First-principles data

Q: What does SCAN+rVV10 give for a nanosheet of ZnB2C8N8 (zinc tetracyanidoborate) [P-3m1, trigonal] (2 layers)?
A: The CBM depth below vacuum is 4.78 eV.

Q: What does LDA give for α-PbCl2-type manganese difluoride(0 1 0) (10.5 Å film) (remark: not the ground state; doubtful: it includes the strain energy of another functional's geometry)?
A: The surface formation energy is 0.71 J/m^2.

Task: estimate the HSE06 result for Cs2SnZn2Te4 [C2/m, monoclinic].
Answer: calculated minimum direct energy gap 1.472 eV

Q: What does PBEsol give for SrIr2O6 [P-31m, trigonal]?
A: The near-Fermi-level density of states (DOS, window half-width ≈ 0.4 eV) is 0.719 states/eV per atom, the spin polarization around the Fermi energy is 1.92 % and the largest single-site spin moment (m_max) is 0.277 μB.